Simulation summary

PBEsol predicts that ordered PbSe0.5S0.5 (R-3m, rhombohedral) (superlattice, 1/1 stacking) has a Voigt–Reuss–Hill shear modulus of 31.57 GPa, a Hill Young's modulus E_H of 79.94 GPa, a ν_VRH of 0.266, a longitudinal wave speed c_L in a polycrystal of 3.498 km s⁻¹, a transverse elastic wave velocity in the polycrystal of 1.975 km s⁻¹ and a Θ_D (elastic) of 218.2 K.
MACE-MPA-0 (machine-learned potential) gives ordered Si0.5Sn0.25Ge0.25 (P-4m2, tetragonal) (superlattice, 2/2 stacking) a Voigt–Reuss–Hill shear modulus of 30.02 GPa, a Hill Young's modulus E_H of 78.70 GPa, a ν_VRH of 0.311, a Vickers hardness predicted by an empirical model of 4.534 GPa, a longitudinal wave speed c_L in a polycrystal of 5.104 km s⁻¹ and a transverse elastic wave velocity in the polycrystal of 2.675 km s⁻¹.